Computed values

Bi2PtPdO8 (P2/m) by PBEsol => mean distance from the Pd site to its 6 nearest neighbours 2.036 Å